A (010)-oriented surface of Cd₃Zn₂SeTe₄ (Imm2, orthorhombic) (4.4 Å film) was studied in HISS, where its theoretical direct gap E_g,dir equals 2.706 eV. Within HSE12, a (100)-oriented surface of Sc₃InN₄ (Pmmn, orthorhombic) (8.0 Å film) (remark: doubtful: it includes the strain energy of another functional's geometry) is found to have an E_surf of 2.8 J/m2. Pd4AsN7 (R3) was studied in r²SCAN, where its theoretical E_g equals 0.0 eV. Indium at the zinc position in Cd₃ZnSe₃Te (Pm, monoclinic) (1 in 4) was studied in GGA-PBEsol, where its substitutional energy equals 1.1 eV. Sr₄Cu₂O₄BrClI₂ (Amm2, orthorhombic) was studied in r²SCAN, where its mean atomic volume equals 22 Å^3/atom. Within r2SCAN+SOC, a neutral nitrogen-on-carbon antisite defect in HfTi₄C₂N₃ (C2/m, monoclinic) (30-atom cell, from the pure elements) (remark: doubtful: it includes the strain energy of another functional's geometry) is found to have a formation energy of -1.6 eV. A neutral Cu interstitial in CuSbSnS4 (Imma) (28-atom cell, from the pure elements) was studied in r²SCAN, where its formation energy equals 0.5 eV. Within rVV10, magnesium at the aluminum position in AlSBr (C2/m, monoclinic) (1 in 12) is found to have a substitutional energy of 0.9 eV. WSnS₄ (C2/m, monoclinic) was studied in r2SCAN+D3(BJ), where its average interlayer spacing equals 5.968 Å. Within GGA-PBEsol, Ba₂V₂Ni₂As₃P (C2, monoclinic) is found to have a net spin moment of 0.2 Bohr magnetons per atom. A (100)-oriented surface of Ti₃Ru (Immm, orthorhombic) (9.2 Å film) was studied in HSE (remark: doubtful: it includes the strain energy of another functional's geometry), where its E_surf equals 2.6 J/m2. A sheet of In2SeS (P63mc) (4 layers) was studied in LDA, where its electron affinity (EA) equals 5.0 eV.